Compound & Space group & System & Theory & Result \\
\hline
cubic Mg$_{6}$ZrTe$_{8}$ & Fm$\bar{3}$m, no. 225 & - & PET-OMAD-S+D3(BJ) (machine-learned potential) & min. optical phonon freq. at Γ (imag. as negative) -28.30 cm-1 \\
CaSnO3 & R-3 & -3% uniaxial strain along [11-20] & CAM-B3LYP & min. optical phonon freq. at Γ (imag. as negative) 160.7 cm-1 \\
LaSb2O4Br & P4/mmm & - & CAM-B3LYP & min. optical phonon freq. at Γ (imag. as negative) -54.65 cm-1 \\
tetragonal Mg$_{2}$NaAlTe$_{4}$ & I$\bar{4}$2m, no. 121 & constrained to the Mg$_{2}$AgAlTe$_{4}$ lattice & r2SCAN & min. optical phonon freq. at Γ (imag. as negative) 35.83 cm-1; mean electronic dielectric constant ε$_{∞}$ 5.051; orientationally averaged refractive index in the long-wavelength limit 2.248; refractive index difference n$_{e}$ − n$_{o}$ 0.057 \\
BeSe & P4/nmm & +0.5% uniaxial strain along [100] & HSE06+D3 & min. optical phonon freq. at Γ (imag. as negative) 136.3 cm-1 \\
orthorhombic Sc$_{3}$SeP$_{2}$ & Immm, no. 71 & - & MACE-MPA-0 (machine-learned potential) & min. optical phonon freq. at Γ (imag. as negative) 108.2 cm-1 \\
monoclinic MgCu$_{2}$SnSe$_{3}$Te & Cm, no. 8 & - & N12 & min. optical phonon freq. at Γ (imag. as negative) 53.03 cm-1 \\
tetragonal CoRh$_{2}$Pt & I$\bar{4}$m2, no. 119 & constrained to the RuRh$_{2}$Pt lattice & SevenNet-0 (machine-learned potential) & min. optical phonon freq. at Γ (imag. as negative) 86.38 cm-1 \\
cubic MnTiF$_{6}$ & Fm$\bar{3}$m, no. 225 & ε = +2% along [111], all other strain components zero & MACE-MPA-0 (machine-learned potential) & min. optical phonon freq. at Γ (imag. as negative) 41.14 cm-1 \\
tetragonal Hf$_{3}$TaC$_{4}$ & I4/mmm, no. 139 & - & PBEsol & min. optical phonon freq. at Γ (imag. as negative) 154.9 cm-1; phonon contribution to the basal-plane electrical resistivity at 300 K 14.51 uOhm cm; e-ph resistivity at 300 K (I ∥ c) 12.88 uOhm cm; λ$_{ep}$ 0.371; electron mean free path (EMFP) at 300 K 10.49 nm \\
orthorhombic TiNb$_{2}$Mo$_{3}$ & Amm2, no. 38 & - & PBEsol & min. optical phonon freq. at Γ (imag. as negative) 142.3 cm-1; λ$_{ep}$ 0.567; electron mean free path (EMFP) at 300 K 5.441 nm \\
tetragonal LuGeTe & P4/nmm, no. 129 & - & PBEsol & min. optical phonon freq. at Γ (imag. as negative) 61.09 cm-1; phonon contribution to the basal-plane electrical resistivity at 300 K 25.27 uOhm cm; e-ph resistivity at 300 K (I ∥ c) 63.65 uOhm cm; λ$_{ep}$ 0.697; electron mean free path (EMFP) at 300 K 4.538 nm \\
trigonal TlCdRhBr$_{6}$ & P312, no. 149 & - & PBEsol & min. optical phonon freq. at Γ (imag. as negative) 17.08 cm-1; mean electronic dielectric constant ε$_{∞}$ 5.363; orientationally averaged refractive index in the long-wavelength limit 2.316 \\
NbFe2In & Fm-3m & +2% biaxial strain in the (110) plane, other dimensions held & HSE06 & min. optical phonon freq. at Γ (imag. as negative) 166.2 cm-1 \\
KBaSb & F-43m & - & PET-OMat-S+D3(BJ) (machine-learned potential) & min. optical phonon freq. at Γ (imag. as negative) 93.44 cm-1; direction-averaged lattice contribution to the thermal conductivity at 300 K 2.857 W m⁻¹ K⁻¹; orientation-averaged phonon thermal conductivity at 300 K for isotopically pure material 2.867 W m⁻¹ K⁻¹ \\
rhombohedral Ag$_{3}$TeF & R3, no. 146 & - & SevenNet-0 (machine-learned potential) & min. optical phonon freq. at Γ (imag. as negative) 22.65 cm-1 \\